First-principles data

1. Sr2HfTiO6 [Amm2], (001)-plane biaxial strain: +2%, cell clamped out of plane: SevenNet-0 (machine-learned potential) energy difference ΔE with respect to the unstrained lattice 11.24 meV/atom, mean biaxial stress (tension positive) 6.407 GPa